At the HISS+SOC level, tetragonal perovskite barium titanate ((110)-plane biaxial strain: -1.6%) shows a computed minimum direct band gap of 4.266 eV. In experiments on unstrained BaTiO3 (tetragonal, P4mm), the smallest direct gap is 3.13 eV (single crystal, 298 K, from k^2 extrapolation, optical absorption edge).
According to DFT-PBEsol, tetragonal TiSi4C5 (I-4) ((001)-plane biaxial strain: +1.2%) has a minimum optical phonon frequency ω_min at the Γ point (imaginary modes negative) of 284.5 cm^-1, a ⟨ε∞⟩ of 9.889, an orientationally averaged refractive index in the long-wavelength limit of 3.145 and an extraordinary minus ordinary refractive index of -0.022.
At the r²SCAN+D3(BJ)-ATM level, brookite (titanium dioxide) (under uniaxial strain of +1.6% in the [001] direction) shows an energy relative to the unstrained structure of 1.863 meV per atom and a uniaxial tensile stress (negative in compression) of 3.495 GPa.
At the DFT-HSE06 level, tetragonal Al4RuSc5 (P4/mmm) (remark: doubtful: it includes the strain energy of another functional's geometry) shows a formation energy of -0.61 eV atom⁻¹.
At the DFT (LDA) level, orthorhombic ZnHgCd2Te4 (Pmm2) shows a directionally averaged hole effective mass (harmonic mean) of 0.092 m₀, a G_VRH of 17.18 GPa, a VRH-averaged elastic modulus E of 46.01 GPa, a Hill-averaged Poisson ratio of 0.339 and a longitudinal sound speed in the polycrystalline material of 3.293 km s⁻¹.
According to r²SCAN-L, tetragonal Al2ZnNiSr (I4mm) has a DOS near EF (about ±0.2 eV) of 0.607 states/eV per atom.
At the DFT-HSE06 level, tetragonal AlNiPt2 (P4/mmm) (remark: without LO-TO splitting) shows a highest Γ-point phonon frequency of 277 cm^-1.
According to OFR2, SrAuZnSi2 (I-4m2) has a computed band gap Eg of 0.00 eV.